First-principles data

When a Bi2OS2(001) (P4/nmm)/Al4C3(0001) (R-3m) junction is calculated with r²SCAN+rVV10, the ideal work of separation is 0.545 J/m^2, the minimum interfacial distance is 2.66 angstrom and the interface dipole is 0.0716 eV.